Calculated properties

Task: estimate the HSE12 result for a (11-20) film of NaTiS2 (about 10 Å thick, with K for the outermost Na).
Answer: computed bandgap 0.00 eV

Q: What does hybrid DFT (HSE06) give for a (100)-oriented surface of tetragonal Ga4 In1 Sb5 (space group I-4, no. 82) (film 19.6 angstroms in thickness)?
A: The computed bandgap is 1.07 eV.